With r2SCAN+rVV10, we obtain for MnNiF8 [Pmmn, no. 59] a ΔEf of -2.10 eV/atom.
Calculations on BiRh2Sr5 [I4/mcm, no. 140] with r²SCAN yield a V/N of 32.5 Å³/atom.
With r2SCAN, of the electrons alone, at long wavelengths, we obtain for In2Te2Se [Cc, no. 9] a refractive index of 2.843 and an optical birefringence of 0.085.
With r²SCAN, we obtain for SnPt2U2 [P42/mnm, no. 136] a ΔEf of -0.83 eV/atom.